Calculated properties

crystal  symmetry  system  method  remark  result
SrNi₂Ge₂  I4/mmm  after r2SCAN structural relaxation  r2SCAN  -  product of bulk resistivity and electron mean free path for current along a, with constant mean free path 9.17 ×10⁻¹⁶ Ω m²; ρ₀λ product along c (constant mean free path approximation) 15.0 ×10⁻¹⁶ Ω m²; ρλ (constant λ, from direction-averaged σ) 10.5 ×10⁻¹⁶ Ω m²
ScPdSi  Pnma  r2SCAN-optimized geometry with lattice parameters b < a < c  HSE06  -  product of bulk resistivity and electron mean free path for current along a, with constant mean free path 34.2 ×10⁻¹⁶ Ω m²; product of bulk resistivity and electron mean free path for current along b, with constant mean free path 9.63 ×10⁻¹⁶ Ω m²; ρ₀λ product along c (constant mean free path approximation) 43.6 ×10⁻¹⁶ Ω m²; ρλ (constant λ, from direction-averaged σ) 19.2 ×10⁻¹⁶ Ω m²
YRhIn  P-62m  after r2SCAN structural relaxation  HSE06  -  product of bulk resistivity and electron mean free path for current along a, with constant mean free path 24.0 ×10⁻¹⁶ Ω m²; ρ₀λ product along c (constant mean free path approximation) 13.2 ×10⁻¹⁶ Ω m²; ρλ (constant λ, from direction-averaged σ) 18.9 ×10⁻¹⁶ Ω m²
V₃B₄  Immm  relaxed using the r2SCAN functional, a the shortest axis and c the longest  LAK  -  product of bulk resistivity and electron mean free path for current along a, with constant mean free path 8.08 ×10⁻¹⁶ Ω m²; product of bulk resistivity and electron mean free path for current along b, with constant mean free path 10.0 ×10⁻¹⁶ Ω m²; ρ₀λ product along c (constant mean free path approximation) 10.5 ×10⁻¹⁶ Ω m²; ρλ (constant λ, from direction-averaged σ) 9.43 ×10⁻¹⁶ Ω m²
SrAu₂Si₂  I4/mmm  after r2SCAN structural relaxation  r²SCAN + spin-orbit coupling  -  product of bulk resistivity and electron mean free path for current along a, with constant mean free path 15.5 ×10⁻¹⁶ Ω m²; ρ₀λ product along c (constant mean free path approximation) 13.1 ×10⁻¹⁶ Ω m²; ρλ (constant λ, from direction-averaged σ) 14.6 ×10⁻¹⁶ Ω m²
La₃Ru₈B₆  Fmmm  relaxed using the r2SCAN functional, a the shortest axis and c the longest  r2SCAN  -  product of bulk resistivity and electron mean free path for current along a, with constant mean free path 11.3 ×10⁻¹⁶ Ω m²; product of bulk resistivity and electron mean free path for current along b, with constant mean free path 19.7 ×10⁻¹⁶ Ω m²; ρ₀λ product along c (constant mean free path approximation) 19.6 ×10⁻¹⁶ Ω m²; ρλ (constant λ, from direction-averaged σ) 15.7 ×10⁻¹⁶ Ω m²
ZrCo3B2  P6/mmm  -  HSE06  not checked against measurements; the lattice has imaginary phonons at 295 K in one or more functionals; this method has a lower state, which isn't used  product of bulk resistivity and electron mean free path for current along a, with constant mean free path 28.5 ×10⁻¹⁶ Ω m²; ρ₀λ product along c (constant mean free path approximation) 6.16 ×10⁻¹⁶ Ω m²; product of bulk resistivity and electron mean free path, averaged over current directions, with constant mean free path 12.9 ×10⁻¹⁶ Ω m²
Nb4V2Si5  Ibam  r2SCAN structure, axes c < a < b  r2SCAN  -  product of bulk resistivity and electron mean free path for current along a, with constant mean free path 18.7 ×10⁻¹⁶ Ω m²; product of bulk resistivity and electron mean free path for current along b, with constant mean free path 29.4 ×10⁻¹⁶ Ω m²; ρ₀λ product along c (constant mean free path approximation) 15.7 ×10⁻¹⁶ Ω m²; ρλ (constant λ, from direction-averaged σ) 19.8 ×10⁻¹⁶ Ω m²
ScNi₂Si₂  I4/mmm  -  r²SCAN + spin-orbit coupling  not checked against measurements  product of bulk resistivity and electron mean free path for current along a, with constant mean free path 11.4 ×10⁻¹⁶ Ω m²; ρ₀λ product along c (constant mean free path approximation) 6.56 ×10⁻¹⁶ Ω m²; product of bulk resistivity and electron mean free path, averaged over current directions, with constant mean free path 9.14 ×10⁻¹⁶ Ω m²
YPd₂Si₂  I4/mmm  after r2SCAN structural relaxation  r²SCAN + spin-orbit coupling  -  product of bulk resistivity and electron mean free path for current along a, with constant mean free path 15.0 ×10⁻¹⁶ Ω m²; ρ₀λ product along c (constant mean free path approximation) 7.64 ×10⁻¹⁶ Ω m²; ρλ (constant λ, from direction-averaged σ) 11.3 ×10⁻¹⁶ Ω m²
OsGe2  C2/m  r2SCAN structure, axes b < c < a  PBEsol  it has a gap, or nearly one, in some functional, so may be no metal  ρλ (constant λ, from direction-averaged σ) 83.2 ×10⁻¹⁶ Ω m²
strontium digermanide  P-3m1  after r2SCAN structural relaxation  r2SCAN  -  product of bulk resistivity and electron mean free path for current along a, with constant mean free path 85.0 ×10⁻¹⁶ Ω m²; ρ₀λ product along c (constant mean free path approximation) 244 ×10⁻¹⁶ Ω m²; ρλ (constant λ, from direction-averaged σ) 109 ×10⁻¹⁶ Ω m²
Ta3S2  Aem2  r2SCAN structure, axes c < a < b  PBEsol  its Fermi surface is small, so slight doping could change this greatly  product of bulk resistivity and electron mean free path for current along a, with constant mean free path 155 ×10⁻¹⁶ Ω m²; product of bulk resistivity and electron mean free path for current along b, with constant mean free path 652 ×10⁻¹⁶ Ω m²; ρ₀λ product along c (constant mean free path approximation) 176 ×10⁻¹⁶ Ω m²; ρλ (constant λ, from direction-averaged σ) 219 ×10⁻¹⁶ Ω m²
La₃Nb₂N₆  I4/mmm  after r2SCAN structural relaxation  LAK  -  product of bulk resistivity and electron mean free path for current along a, with constant mean free path 25.2 ×10⁻¹⁶ Ω m²; ρ₀λ product along c (constant mean free path approximation) 689 ×10⁻¹⁶ Ω m²; ρλ (constant λ, from direction-averaged σ) 37.1 ×10⁻¹⁶ Ω m²
LaRh₃  P6₃/mmc  after r2SCAN structural relaxation  r²SCAN + spin-orbit coupling  -  product of bulk resistivity and electron mean free path for current along a, with constant mean free path 13.0 ×10⁻¹⁶ Ω m²; ρ₀λ product along c (constant mean free path approximation) 17.2 ×10⁻¹⁶ Ω m²; ρλ (constant λ, from direction-averaged σ) 14.2 ×10⁻¹⁶ Ω m²
copper disulfide  Pnnm  -  LAK  not checked against measurements  product of bulk resistivity and electron mean free path for current along a, with constant mean free path 9.57 ×10⁻¹⁶ Ω m²; product of bulk resistivity and electron mean free path for current along b, with constant mean free path 15.0 ×10⁻¹⁶ Ω m²; ρ₀λ product along c (constant mean free path approximation) 13.6 ×10⁻¹⁶ Ω m²; product of bulk resistivity and electron mean free path, averaged over current directions, with constant mean free path 12.3 ×10⁻¹⁶ Ω m²
CsCl-type PdAl  -  after r2SCAN structural relaxation  HSE06  -  ρ₀ × λ, isotropic constant electron mean free path 8.10 ×10⁻¹⁶ Ω m²
LaNiIn  P-62m  after r2SCAN structural relaxation  HSE06  -  product of bulk resistivity and electron mean free path for current along a, with constant mean free path 23.9 ×10⁻¹⁶ Ω m²; ρ₀λ product along c (constant mean free path approximation) 10.5 ×10⁻¹⁶ Ω m²; ρλ (constant λ, from direction-averaged σ) 16.7 ×10⁻¹⁶ Ω m²
lithium-intercalated graphite (LiC₆)  -  after r2SCAN structural relaxation  PBEsol  -  product of bulk resistivity and electron mean free path for current along a, with constant mean free path 9.42 ×10⁻¹⁶ Ω m²; ρ₀λ product along c (constant mean free path approximation) 38.9 ×10⁻¹⁶ Ω m²; ρλ (constant λ, from direction-averaged σ) 12.6 ×10⁻¹⁶ Ω m²
HgTaS₂  R-3m  after r2SCAN structural relaxation  HSE06  without dispersion, so weakly bound layers or chains may lie too far apart; the lattice has imaginary phonons at 295 K in one or more functionals  product of bulk resistivity and electron mean free path for current along a, with constant mean free path 14.3 ×10⁻¹⁶ Ω m²; ρ₀λ product along c (constant mean free path approximation) 158 ×10⁻¹⁶ Ω m²; ρλ (constant λ, from direction-averaged σ) 20.5 ×10⁻¹⁶ Ω m²
Lu4Rh7Ge6  Im-3m  r2SCAN structure  PBEsol  -  ρ₀ × λ, isotropic constant electron mean free path 21.0 ×10⁻¹⁶ Ω m²
Chevrel-phase lanthanum molybdenum sulfide  -  after r2SCAN structural relaxation  r²SCAN + spin-orbit coupling  -  product of bulk resistivity and electron mean free path for current along a, with constant mean free path 89.2 ×10⁻¹⁶ Ω m²; ρ₀λ product along c (constant mean free path approximation) 26.6 ×10⁻¹⁶ Ω m²; ρλ (constant λ, from direction-averaged σ) 49.9 ×10⁻¹⁶ Ω m²
TaRuTe₄  Pmn2₁  relaxed using the r2SCAN functional, a the shortest axis and c the longest  LAK  without dispersion, so weakly bound layers or chains may lie too far apart  product of bulk resistivity and electron mean free path for current along a, with constant mean free path 21.2 ×10⁻¹⁶ Ω m²; product of bulk resistivity and electron mean free path for current along b, with constant mean free path 130 ×10⁻¹⁶ Ω m²; ρ₀λ product along c (constant mean free path approximation) 183 ×10⁻¹⁶ Ω m²; ρλ (constant λ, from direction-averaged σ) 49.8 ×10⁻¹⁶ Ω m²
ZrSi2  Cmcm  -  RPBE  not checked against measurements  product of bulk resistivity and electron mean free path for current along a, with constant mean free path 21.9 ×10⁻¹⁶ Ω m²; product of bulk resistivity and electron mean free path for current along b, with constant mean free path 41.5 ×10⁻¹⁶ Ω m²; ρ₀λ product along c (constant mean free path approximation) 18.2 ×10⁻¹⁶ Ω m²; product of bulk resistivity and electron mean free path, averaged over current directions, with constant mean free path 24.0 ×10⁻¹⁶ Ω m²